Calculated properties

Task: estimate the PBEsol result for NNbTa (P21/m).
Answer: formation energy from the elements -0.98 eV/atom

Q: What does HISS give for a neutral missing sulfur atom (v_S) in Ba2F2Fe2OS2 (I4/mmm) (36-atom cell)?
A: The net spin magnetic moment per cell is 30 μ_B and the maximum spin magnetic moment on a single atom is 3.459 μ_B.

Task: estimate the HSE06 result for the (100) surface of BiO3Sc (Pnma) (5.8 Å film).
Answer: EA 2.51 eV

Task: estimate the r2SCAN result for ruthenium on the iridium site (Ru_Ir) (13-fold site) in Al4HfIr5 (P4/mmm) (1 in 20).
Answer: average DOS within approximately ±0.4 eV of the Fermi level 0.195 states/eV per atom